DFT results

When nitrogen on the oxygen site (next to 2 W) in K2ZrWO6 (P4/mmm, No. 123) (N doping level: 16.7%) is calculated with r2SCAN+rVV10 (remark: doubtful), the near-Fermi-level density of states (DOS, window half-width ≈ 0.4 eV) is 0.371 states/eV per atom. We ran PW91 on gallium on the lithium site (site 2 of 2) in Li4BaNaSi2 (Pmm2, No. 25) (Ga doping level: 12.5%) and found that its near-Fermi-level density of states (DOS, window half-width ≈ 0.4 eV) is 0.214 states/eV per atom.